First-principles data

We ran r²SCAN with HSE06 band edges on a Ni atom occupying a Cu lattice site (NiCu) in delafossite CuGaO2 (R-3m) and found that its 0–0 transition energy for electron capture starting from charge state +1 is 1.47 eV, its Franck–Condon shift for electron capture at charge +1 is 0.18 eV, its luminescence peak if a centre of charge +1 captures an electron radiatively is 1.28 eV and its free-to-bound emission linewidth at 300 K (electron capture in charge state +1) is 0.23 eV.

We ran r²SCAN on the Y3Ir2PdIn2Sn (0 1 0) surface (Amm2) (terminated by half a layer of YPdSn over In) and found that its surface formation energy is 1.35 J/m2.

When diffusion of the Nb(Hf)-Vac(Hf) complex in monoclinic HfO2 (triply negative) is calculated with HSE06, the migration energy along [0 0 1] is 3.36 eV and the maximum saddle-point energy of jumps in which the solute moves is 3.36 eV.

We ran r²SCAN on Mg2ZnN2 (I4/mmm) and found that its volume per atom is 11.9 Å³ per atom.

When a La-on-Ga antisite (LaGa) in orthorhombic LaGaO3 (growth conditions most conducive to defect formation) is calculated with r²SCAN with HSE06 band edges, the E_f(q = +2, EF = E_VBM) is 3.24 eV, the E_f(q = +1, EF = E_VBM) is 2.82 eV and the E_f(q = 0, EF = E_VBM) is 3.77 eV.

When a random alloy of ZrHfSi (I4/mcm) is calculated with r²SCAN, the formation energy is -0.81 eV per atom.

We ran HSE06 on the KZnAs (0001) surface (P63/mmc) (terminated by half a layer of K over ZnAs, from the bulk band edges) (remark: The ionisation energy lies outside the usual range, so it may be wrong) and found that its E_vac − E_VBM is 1.24 eV.

When the (0001) surface of Na2MgSn (P63/mmc) (ending in Na over MgSn, from the bulk band edges) is calculated with HSE06, the E_vac − E_CBM is 2.14 eV.

When H at an interstitial site (H(i)) in 1T-TiS2 (growth conditions most conducive to defect formation) is calculated with r²SCAN+rVV10 with HSE06 band edges, the E_f(q = +1, EF = E_VBM) is 0.42 eV and the E_f(q = 0, EF = E_VBM) is 1.04 eV.

We ran r²SCAN on Cd on Ga's site next to O on P's site in zinc-blende GaP (F-43m) and found that its minimum computed energy of the pair at 4.52 Å relative to the pair at its shortest separation (total charge 0) is 0.85 eV.

We ran r²SCAN on the LiSCN (1 1 1) surface (Pnma) (terminated by half a layer of N over C) and found that its shift of the outer N atoms toward the vacuum, relative to the slab midplane is -0.37 angstrom.

We ran r²SCAN with HSE06 band edges on H at an interstitial site (H(i)) in hexagonal-diamond Ge (P63/mmc) (growth conditions most conducive to defect formation) (remark: further charges may be stable) and found that its E_f(q = +1, EF = E_VBM) is 2.17 eV and its E_f(q = -1, EF = E_VBM) is 2.33 eV.